Simulation summary

At the DFT-r2SCAN level, tetragonal V2Mo3Ru (I41/amd) shows a mean net atomic charge of V from Bader analysis of 0.76 e, a mean net atomic charge of Mo from Bader analysis of -0.14 e and a mean net atomic charge of Ru from Bader analysis of -1.10 e.